Calculated properties

r²SCAN gives Rh2SiAs (Pmn21, No. 31) an interband imaginary permittivity ε″ at 0.5 eV of 4.0, an interband imaginary permittivity ε″ at 0.75 eV of 4.2, an interband imaginary permittivity ε″ at 1 eV of 9.2, an interband imaginary permittivity ε″ at 1.25 eV of 12, an interband imaginary permittivity ε″ at 1.5 eV of 15 and an interband imaginary permittivity ε″ at 2 eV of 19. r²SCAN gives Co3RuSb8 (P2/m, No. 10) a Co 3d electron count per atom (filled states) of 8.1, a cobalt 3d band centre (filled states only, Fermi level at zero) of -1.69 eV, a Ru 4d electron count per atom (filled states) of 7.6, a ruthenium 4d band centre (filled states only, Fermi level at zero) of -2.49 eV, a Sb 5s electron count per atom (filled states) of 1.7 and an antimony 5s band centre (filled states only, Fermi level at zero) of -9.47 eV.